Computed values

compound, symmetry, method, remark, formation energy per atom [eV/atom]
RuW2Ta3, P4/mmm, WC, doubtful: it includes the strain energy of another functional's geometry, -0.22
Sr3OS2, P-3m1, LDA, doubtful: it includes the strain energy of another functional's geometry, -2.46
CuAg2AsS4, I-42m, r2SCAN+D3(BJ), doubtful: it includes the strain energy of another functional's geometry, -0.19
MgRb2CsCl5, Immm, PET-OMat-S (machine-learned potential), -, -2.10
La2ScZn, P4mm, HSE06, doubtful: it relaxed to a cell whose proportions differ from the given one's by over 8%, -0.14
ordered ScSb0.2P0.8, Immm, LDA, -, -1.47
In3AsS2Se4, Cm, r2SCAN+SOC, doubtful: it includes the strain energy of another functional's geometry, -0.55
Ga3Al3P2Bi4, P3m1, PET-MAD-S 1.6 (machine-learned potential), -, -0.08
Sn2Cu3S2, R-3m, r2SCAN, -, -0.06
ordered In0.75Ga0.25P, P3m1, PBEsol+D3(BJ), -, -0.16
AlClI2, P1, MACE-MPA-0+D3(BJ) (machine-learned potential), -, -1.20
CrTiN, P4/nmm, RPA@r2SCAN, -, -1.15
Zn3InGaO6, R3m, HSE06, doubtful: it includes the strain energy of another functional's geometry, -1.66
InIr4Y, F-43m, LDA, -, -0.38
InGa5P6, R3, PET-OMat-S (machine-learned potential), -, -0.37
MoZr5N6, P-3m1, PBEsol, -, -1.65